{"formula": "MoW₂Nb₂", "sg": "#139", "case": "+1.5% biaxial strain in the (001) plane", "xc": "DFT-LDA", "(001) out-of-plane strain [%]": -1.065}
{"formula": "MnS", "sg": "I-4m2", "case": "-1.5% biaxial strain in the (001) plane", "xc": "GGA-PBE", "(001) out-of-plane strain [%]": 2.059}
{"formula": "Mg₄CdO₅", "sg": "#119", "case": "-0.8% biaxial strain in the (001) plane", "xc": "r²SCAN", "(001) out-of-plane strain [%]": 1.180}
{"formula": "BiFeO3", "sg": "P4mm", "case": "-1.5% biaxial strain in the (001) plane", "xc": "rev-vdW-DF2", "(001) out-of-plane strain [%]": 1.851}